First-principles data

Compound, Space group, Theory, Result
Mo3Al2C, P4132, GGA-PBEsol, D(E) averaged from about 0.4 eV below to about 0.4 eV above EF 0.665 states/eV per atom
Ir8Si3Ge, Pm, MACE-MPA-0 (machine-learned potential), compression modulus 331 GPa